Calculated properties

When As<sub>2</sub>Se (Cmcm, orthorhombic) is calculated with r²SCAN+D4, the heat of formation is -0.01 eV atom⁻¹.

Experiment gives MnCl2 (R-3m) a formation enthalpy of -482.4 kJ/mol (298 K). We ran r²SCAN+rVV10 on manganous chloride (MnCl<sub>2</sub>) (Pmmn, orthorhombic) and found that its heat of formation is -1.62 eV atom⁻¹.

In experiments on SrZrO3 (Pnma), the formation enthalpy is -1767.3 kJ/mol (298 K). We ran r²SCAN on orthorhombic perovskite strontium zirconium trioxide (Pnma, orthorhombic) and found that its heat of formation is -3.59 eV atom⁻¹.

When CNaY<sub>3</sub> (P-3m1, trigonal) is calculated with r²SCAN+rVV10, the heat of formation is -0.22 eV atom⁻¹.

When B<sub>2</sub>N<sub>3</sub>Ni<sub>2</sub>Np<sub>3</sub> (I4/mmm, tetragonal) is calculated with r²SCAN, the heat of formation is -1.13 eV atom⁻¹.

When half-Heusler LiMgP (F-43m) is calculated with r²SCAN+rVV10, the heat of formation is -0.89 eV atom⁻¹.

We ran r²SCAN on Sc4HgSi4 (Pmmn) and found that its heat of formation is -0.74 eV atom⁻¹.

We ran vdW-DF3-opt2 on KRh2P2 (I4/mmm) and found that its heat of formation is -0.74 eV atom⁻¹.

When BaH<sub>5</sub>LiNa<sub>2</sub> (I4/mcm, tetragonal) is calculated with r²SCAN, the heat of formation is -0.42 eV atom⁻¹.

When CsInO<sub>6</sub>Se<sub>2</sub> (R-3m, rhombohedral) is calculated with r²SCAN, the heat of formation is -1.38 eV atom⁻¹.

When WO3 (monoclinic, P21/c) is measured, the formation enthalpy is -842.7 kJ/mol, or -2.184 eV/atom (298 K). When tungstia (WO<sub>3</sub>) (P6mm, hexagonal) is calculated with r²SCAN, the heat of formation is -2.29 eV atom⁻¹.

We ran r²SCAN+rVV10 on Hf9Pb2C8 (R-3m) and found that its heat of formation is -0.96 eV atom⁻¹.

When Ca2ZnBr6 (P-31m) is calculated with vdW-DF3-opt2, the heat of formation is -1.65 eV atom⁻¹.

We ran r²SCAN+rVV10 on LiYTiO4 (P-421m) and found that its heat of formation is -3.39 eV atom⁻¹.

We ran r²SCAN on LuSbZr (I4/mmm, tetragonal) and found that its heat of formation is -0.84 eV atom⁻¹.

We ran r²SCAN on AgS<sub>8</sub>Sm<sub>5</sub> (I-4, tetragonal) and found that its heat of formation is -2.14 eV atom⁻¹.

When O<sub>6</sub>SrTeTi (P312, trigonal) is calculated with r²SCAN+rVV10, the heat of formation is -2.51 eV atom⁻¹.

When F<sub>16</sub>NiSb<sub>2</sub>Zn (P-1, triclinic) is calculated with r²SCAN+rVV10, the heat of formation is -2.25 eV atom⁻¹.

We ran r²SCAN on WOs2 (P21/m) and found that its heat of formation is -0.01 eV atom⁻¹.

We ran r²SCAN on Ac<sub>3</sub>Au<sub>2</sub>Si<sub>2</sub> (Immm, orthorhombic) and found that its heat of formation is -0.80 eV atom⁻¹.

We ran HSE06+D3 on AlCu<sub>2</sub>I<sub>3</sub>Te (Cm, monoclinic) and found that its heat of formation is -0.43 eV atom⁻¹.

When Br<sub>3</sub>ClK<sub>2</sub>Sr (P-4, tetragonal) is calculated with r²SCAN, the heat of formation is -2.24 eV atom⁻¹.

When Pt6Tl4P (P-6m2) is calculated with r²SCAN, the heat of formation is -0.21 eV atom⁻¹.

We ran r²SCAN+rVV10 on BiHf<sub>2</sub> (C2/m, monoclinic) and found that its heat of formation is -0.20 eV atom⁻¹.

When BeO<sub>2</sub>Zn (Pna2<sub>1</sub>, orthorhombic) is calculated with r²SCAN+rVV10, the heat of formation is -2.32 eV atom⁻¹.

We ran r²SCAN on As<sub>2</sub>PdSr<sub>2</sub> (Immm, orthorhombic) and found that its heat of formation is -1.12 eV atom⁻¹.

We ran r²SCAN+rVV10 on C<sub>3</sub>LaN<sub>3</sub> (Fm-3m, cubic) and found that its heat of formation is -0.12 eV atom⁻¹.

We ran r²SCAN on B<sub>8</sub>Ni<sub>9</sub>Zn<sub>2</sub> (C2/m, monoclinic) and found that its heat of formation is -0.24 eV atom⁻¹.

When CaGePt (Pnma, orthorhombic) is calculated with r²SCAN, the heat of formation is -0.98 eV atom⁻¹.

When B<sub>2</sub>C<sub>3</sub>Ce<sub>4</sub>N (Amm2, orthorhombic) is calculated with r²SCAN+rVV10, the heat of formation is -0.69 eV atom⁻¹.

When FHfN (Pmmn, orthorhombic) is calculated with r²SCAN+D4, the heat of formation is -2.81 eV atom⁻¹.

We ran r²SCAN+rVV10 on Cl<sub>2</sub>F<sub>5</sub>Pb<sub>2</sub>Tl (C2/m, monoclinic) and found that its heat of formation is -1.91 eV atom⁻¹.